Calculated properties

1. CaPtGe in P-62m: PET-OMat-S (machine-learned potential) (remark: without LO-TO splitting) top optical phonon 243 cm-1
2. V3Ru2Ga2 in R-3m: GGA-PBEsol (remark: without LO-TO splitting) top optical phonon 293 cm-1
3. SnZnSeTe in P63mc: rVV10 (remark: without LO-TO splitting) top optical phonon 207 cm-1
4. Fe5Sn in P-3m1: GGA-PBEsol (remark: without LO-TO splitting) top optical phonon 302 cm-1